Calculated properties

r2SCAN+rVV10 predicts that a surface F atom (bonded to Hf; 0.5 Å below the adsorbate-free surface's top heavy atom) beside intact adsorbed ZnEt2 on fluorinated monoclinic HfO2(-111), with 18.3 F per nm² (coverage 0.76 per nm²) (remark: the surface is metastable, as it has a lower form; a bond of the surface opens) has a r(F-Hf) of 1.91 Å.